Computed values

DFT (PBEsol) gives CaCdO2 (R-3m) a volume of 13.1 Å³ per atom.
hybrid DFT (HSE06) predicts that BaLa₂Ru (No. 160) (remark: doubtful) has a mean Fermi velocity of 3.020 10⁵ m/s.
LDA+U predicts that NiGeF6 (R-3) has a net magnetic moment of 0.25 μB per atom.
PBEsol+D3(BJ) gives B₅AlAs₂Sb₄ (No. 156) (remark: doubtful: it includes the strain energy of another functional's geometry) a formation energy of 0.34 eV per atom.